crystal	space group	case	theory	remark	result
1H-WSe$_{2}$ monolayer, free-standing, with one top-side Se point vacancy and one Ti atom	-	-	r²SCAN+rVV10	this method missed its lab check	depth of the deepest binding site below the free-atom energy (positive if bound) 4.94 eV; energy at the penetration transition state, referenced to the free atom -1.23 eV; ΔE at the most stable site vs. bulk Ti -0.06 eV; transition-state energy for passing through the sheet, relative to bulk Ti 3.65 eV; energy relative to an adatom on the pristine sheet at its deepest site -3.39 eV; energy difference between the penetration transition state and an adatom on the pristine sheet, positive if the transition state is higher 0.32 eV
one Ir atom on free-standing graphene with a single C vacancy whose 3 rim atoms are replaced by N	-	-	HSE06+rVV10 on r²SCAN+rVV10 geometries	the same calculation in r2SCAN+rVV10 missed its lab check	depth of the deepest binding site below the free-atom energy (positive if bound) 3.99 eV; energy at the penetration transition state, referenced to the free atom -1.77 eV; energy relative to an adatom on the pristine sheet at its deepest site -2.82 eV; energy difference between the penetration transition state and an adatom on the pristine sheet, positive if the transition state is higher -0.59 eV
one Cs atom on free-standing monolayer h-BN with a divacancy	-	-	rev-vdW-DF2 on r²SCAN+rVV10 geometries	the same calculation in r2SCAN+rVV10 missed its lab check	depth of the deepest binding site below the free-atom energy (positive if bound) 3.78 eV; energy at the penetration transition state, referenced to the free atom 1.82 eV; energy relative to an adatom on the pristine sheet at its deepest site -3.48 eV; energy difference between the penetration transition state and an adatom on the pristine sheet, positive if the transition state is higher 2.12 eV
copper	Fm$\bar{3}$m, cubic	C_i-H_i defect pair, 108-site supercell, 3.63 Å apart, sharing 1 host neighbour, C beside 6 Cu, H beside 6 Cu	r2SCAN meta-GGA	not checked against measurements	binding energy (positive for attraction) -0.010 eV
lone molybdenum atom on a free-standing one-layer 1H-WS$_{2}$ membrane with one vacant S column (two S atoms missing)	-	-	rev-vdW-DF2 on r²SCAN+rVV10 geometries	the same calculation in r2SCAN+rVV10 missed its lab check	depth of the deepest binding site below the free-atom energy (positive if bound) 3.88 eV; energy at the penetration transition state, referenced to the free atom -0.70 eV; energy relative to an adatom on the pristine sheet at its deepest site -2.90 eV; energy difference between the penetration transition state and an adatom on the pristine sheet, positive if the transition state is higher 0.28 eV
lone antimony atom on a free-standing one-layer 1T-PtSe$_{2}$ membrane with one missing Se atom in the top face	-	-	r²SCAN+rVV10	this method missed its lab check; may not be converged	depth of the deepest binding site below the free-atom energy (positive if bound) 3.89 eV; energy at the penetration transition state, referenced to the free atom -0.49 eV; ΔE at the most stable site vs. bulk Sb -1.10 eV; transition-state energy for passing through the sheet, relative to bulk Sb 2.30 eV; energy relative to an adatom on the pristine sheet at its deepest site -2.84 eV; energy difference between the penetration transition state and an adatom on the pristine sheet, positive if the transition state is higher 0.56 eV
single Pd adatom on free-standing pristine monolayer 1H-WSe$_{2}$ under 4% biaxial tensile strain	-	-	RPBE on r²SCAN+rVV10 geometries	the same calculation in r2SCAN+rVV10 missed its lab check	depth of the deepest binding site below the free-atom energy (positive if bound) 1.43 eV; energy at the penetration transition state, referenced to the free atom 1.16 eV
lone lithium atom on a free-standing one-layer 1T-PtSe$_{2}$ membrane with one missing Se atom in the top face	-	-	r²SCAN+rVV10	this method missed its lab check	depth of the deepest binding site below the free-atom energy (positive if bound) 2.86 eV; energy at the penetration transition state, referenced to the free atom -1.68 eV; ΔE at the most stable site vs. bulk Li -1.24 eV; transition-state energy for passing through the sheet, relative to bulk Li -0.06 eV; energy relative to an adatom on the pristine sheet at its deepest site -0.77 eV; energy difference between the penetration transition state and an adatom on the pristine sheet, positive if the transition state is higher 0.41 eV
one Na atom on a free-standing GaS monolayer missing one S atom from its upper face	-	-	RPBE on r²SCAN+rVV10 geometries	the same calculation in r2SCAN+rVV10 missed its lab check	depth of the deepest binding site below the free-atom energy (positive if bound) 1.45 eV; energy at the penetration transition state, referenced to the free atom 1.74 eV; energy relative to an adatom on the pristine sheet at its deepest site -0.97 eV; energy difference between the penetration transition state and an adatom on the pristine sheet, positive if the transition state is higher 2.22 eV
aluminum	Fm$\bar{3}$m, cubic	pair of Ti atoms, each substituting for Al,, 108-site supercell, 4.96 Å apart, on lattice sites 4.88 Å apart, sharing 2 host neighbours	r2SCAN meta-GGA	this method missed its lab check on indium's pairs in Cu and Ag	binding energy (positive for attraction) 0.008 eV
one Hf atom on free-standing monolayer 1H-MoS2 with three empty S columns about one ring	-	-	rev-vdW-DF2 on r²SCAN+rVV10 geometries	the same calculation in r2SCAN+rVV10 missed its lab check	depth of the deepest binding site below the free-atom energy (positive if bound) 7.66 eV; energy at the penetration transition state, referenced to the free atom -5.03 eV; energy relative to an adatom on the pristine sheet at its deepest site -5.04 eV; energy difference between the penetration transition state and an adatom on the pristine sheet, positive if the transition state is higher -2.42 eV
1H-TaS$_{2}$ monolayer, free-standing, with one top-side S point vacancy and one Cr atom	-	-	RPBE on rev-vdW-DF2 geometries	the same calculation in r2SCAN+rVV10 missed its lab check	depth of the deepest binding site below the free-atom energy (positive if bound) 2.49 eV; energy at the penetration transition state, referenced to the free atom -0.25 eV; energy relative to an adatom on the pristine sheet at its deepest site 0.39 eV; energy difference between the penetration transition state and an adatom on the pristine sheet, positive if the transition state is higher 2.63 eV